Computed values

## non-crystalline In–Ga–Zn oxide with [In]:[Ga]:[Zn] = 2:3:1, Ga atom (bonded to 4 O; 2.32 Å from the defect) at interstitial H (charge -1; as a hydroxyl; nearest metals Ga at 2.3 Å, Ga at 2.4 Å, In at 2.7 Å, In at 2.8 Å and In at 3.0 Å)
LAK on r2SCAN geometries results
remark: such values missed their lab check; a learned potential made the glass; metals trap two of the electrons, and in HSE06 such forms are almost never as stable as charge +1; includes a lasting rearrangement of the glass
⁷¹Ga quadrupolar coupling constant C_Q: 7.7 MHz

## amorphous oxide of Ga and Zn in the atomic ratio 5:1, Ga atom (bonded to 4 O at 1.82 to 1.91 Å) (the lower in coupling of 2 such), defect-free, quenched sample 3
r2SCAN with semicore states results
remark: such values missed their lab check; a learned potential made the glass
⁷¹Ga quadrupolar coupling constant C_Q: 19.1 MHz